Calculated properties

- LaY2ScO6 (Cm): PBEsol average electron effective mass 2.02 m0
- Cd4HgSeTe4 (I-4): TASK average electron effective mass 0.11 m0
- Ca4GeTe2S3 (C2): TASK (remark: doubtful) average electron effective mass 0.53 m0
- Al2Ga2TeSeS2 (Cm): rev-vdW-DF2 (remark: doubtful) average electron effective mass 0.39 m0
- SrCaSO (I41md): vdW-DF-C09 average electron effective mass 0.46 m0
- As2OSe2 (C2/m): r2SCAN+D3(BJ) average electron effective mass 0.40 m0
- GeSb2SeTe3 (Pm): LDA (remark: doubtful: the gap is so narrow that the bands may be inverted) average electron effective mass 0.14 m0
- LaTeO4F (C2/m): PBEsol average electron effective mass 0.92 m0